{"formula": "monoclinic ZrO2", "sg": "P21/c", "case": "La on Zr's site next to N on O's site, charge +3, spin 1/2, on the O site with 3 Zr at a mean 2.09 Å, about C1 symmetry, nucleus: Zr with 7 O at 2.02 to 2.30 Å and 1 N at 2.58 Å, 2.58 Å from the atom with the most spin", "xc": "r2SCAN on HSE06 geometries", "remark": "the isotropic part lacks core polarization; in a test radical the isotropic part was over 25% off the all-electron value", "axial ⁹¹Zr hyperfine coupling b (A∥ = a + 2b) [MHz]": -1.34}